DFT results

Q: What does PBEsol on HSE06 geometries give for the (Mg$_{\mathrm{Zn}}$ + Li$_{\mathrm{Zn}}$) complex in IGZO (P2/m) (Ga and Zn ordered in rows, charge +1, spin 1, about Cs symmetry, nucleus: Li with 4 O at 1.92 to 1.99 Å, part of the defect, 1.99 Å from the atom with the most spin)?
A: The ⁷Li Fermi contact coupling A$_{iso}$ is -2.13 MHz, the axial component b of the ⁷Li hyperfine tensor (A∥ = A$_{iso}$ + 2b) is 0.70 MHz, the ⁷Li quadrupolar coupling constant C$_Q$ is -0.09 MHz and the net spin within the atom's Voronoi cell is -0.006 electrons.

Task: estimate the transition-state theory on r2SCAN+rVV10 with PBEsol's prefactor result for a single antimony adatom at a close-packed step of Rh(100) (remark: this method missed its lab check on barriers; the program warned about an electronic state; the slab's magnetism may be an artefact; the prefactor is assumed, and may be tenfold off).
Answer: rate constant k(25 °C) per path for descent of the step by the exchange mechanism 1.8e-12 s⁻¹, rate constant k(100 °C) per path for descent of the step by the exchange mechanism 1.3e-07 s⁻¹, rate constant k(250 °C) per path for descent of the step by the exchange mechanism 0.046 s⁻¹ and rate constant k(400 °C) per path for descent of the step by the exchange mechanism 54 s⁻¹

Q: What does RPBE//r2SCAN+rVV10 give for initially bare Ag(111), after adsorbing 10.4 H per nm² (0.86 nm² cell) (remark: r2SCAN+rVV10 missed its lab check on level shifts)?
A: The Φ is 4.63 eV and the ΔΦ relative to the unmodified surface is 0.37 eV.

Task: estimate the DD-r2SCAN result for a Sb$_{\mathrm{Ga}}$ center in zinc-blende gallium antimonide (N↑ − N↓ equivalent to 0 μB at q = +2 and 1 μB at q = +1) (remark: such barriers missed their lab check, and real ones can be far lower).
Answer: Marcus barrier for conduction-band electron capture by the +2 charge state 0.32 eV, classical barrier for hole capture at charge state +1 (configuration-coordinate diagram) 0.11 eV and hole capture barrier from Marcus theory (initial charge state +1) 0.12 eV

Task: estimate the optB88-vdW//rev-vdW-DF2 result for CH$_3$OH* → CH$_3$O* + H* on Cp-precovered Ir(211) (1.6 Cp/nm²) (supercell area of 1.82 nm²) (remark: the same calculation in rev-vdW-DF2 missed its lab check on clean surfaces' barriers).
Answer: forward activation barrier from the adsorbed reactant 0.51 eV and transition-state energy relative to the separately adsorbed products 1.25 eV

Task: estimate the r2SCAN ΔSCF on r2SCAN+rVV10 geometries result for an F atom (bonded to C, and to Mo of the surface; one of 2 alike) of intact adsorbed CF2 on clean Mo(110) surface (coverage = 0.89/nm2) (remark: its lab check passed, but had no case like this; at best metastable, as a reacted form is lower).
Answer: BE(F 1s) relative to the Fermi edge with single-line experimental calibration 686.05 eV

Q: What does HSE06 hybrid DFT give for the (v$_{\mathrm{Al}}$ + Sc$_{\mathrm{Al}}$) complex in 2H-aluminum nitride (μ$_{tot}$(q = -2) = 1 μB, μ$_{tot}$(q = -3) = 0 μB, q = -2 in a metastable atomic configuration) (remark: such values missed their lab check)?
A: The emission linewidth at 0 K for electron capture by the -2 charge state is 0.54 eV.

Q: What does HSE06 ΔSCF give for a Hf atom (bonded to 6 O at 2.01 to 2.25 Å and 1 F at 2.20 Å; bonded to the added F; 0.2 Å into the amorphous HfO2 from the interface) at an O vacancy with added 2 F (charge +2; 1.5 Å into the amorphous HfO2 from the interface) in a stack of amorphous HfO2 on amorphous InGa3Zn2O8 (remark: atoms' shifts narrowly missed their lab check; one small model of the interface; includes a wider rearrangement of the stack; the frozen core made Hf's shifts 21% too large in test molecules)?
A: The Hf 4f binding energy shift relative to the average inside the defect-free amorphous HfO$_2$ is -0.04 eV.

Q: What does r2SCAN meta-GGA give for an O atom (bonded to 3 In and 1 Zn; 3.42 Å from the defect) at an O vacancy (charge 0; the missing O was bonded to 4 In; nearest metals In at 1.4 Å, In at 2.0 Å, In at 2.4 Å, In at 2.8 Å and Zn at 3.7 Å) in amorphous InZnO_x (In/Zn = 2/1) (remark: not checked against measurements; a learned potential made the glass; with the core hole its sign may differ)?
A: The initial-state oxygen 1s core-electron binding energy minus its mean value in the film without defects is -0.37 eV and the initial-state O 1s core-level shift (CLS) from the same atom's binding energy in the pristine structure is 0.00 eV.

Task: estimate the r2SCAN meta-GGA result for RuAl(110)/SiO$_2$(0001) coincidence interface (α-quartz, O-terminated), Ni on Ru site (on the most strongly compressed Ru site, 1.26 nm²/solute, 10:6 matched surface cells, rotated 0°, SiO$_2$ strained by 1.1%/-1%) (remark: not checked against measurements; an idealized interface, with no sites tried inside the SiO2; the partner has distorted; the host has moments that may be an artifact; the interface was relaxed in a higher electronic state).
Answer: impurity segregation energy with respect to a substitutional lattice site in bulk RuAl (negative if bound) 0.05 eV

Task: estimate the GGA-PBEsol result for the band of the antisymmetric Si-C stretch of CH3 bonded to Si (mixed with the rock of CH3 bonded to Si; 2 modes per cell) at the reacting site after the step Ge-H* + SiMe3(NMe2) → Ge-SiMe3* + HNMe2 on H-terminated Ge(111) (one H per surface Ge atom) (1.2 nm² surface cell) (remark: the product may have lower forms).
Answer: harmonic band position averaged over modes with intensities as weights 669 1/cm

As measured, Co (Fm-3m) has a mean surface energy of 2.282 J/m² (high temperature, near melting point).
Task: estimate the RPBE on rescaled PBEsol geometries result for the (401) surface plane of cobalt (Fm-3m) (off-cut from (100), not reconstructed) (remark: not checked against measurements).
Answer: γ$_{surf}$ 2.35 J/m²